We ran HSE06 on the O vacancy in beta-Ga2O3 (O position with three nearest neighbors, two of them Ga on octahedral sites, defect charge +2) (remark: a lower structure may have been missed; this charge state may not be the stable one) and found that its vacancy–Ga distance (2 nearest Ga atoms) is 2.21 Å and its separation between the vacant lattice site and its 3rd nearest gallium atom is 2.74 Å. We ran r²SCAN on the N vacancy in wurtzite GaN [#186] (q = +1) (remark: a lower structure may have been missed; this charge state may not be the stable one) and found that its vacancy–Ga distance (3 nearest Ga atoms) is 1.96 Å and its d(vac–Ga) for the 4th nearest Ga atom is 2.00 Å.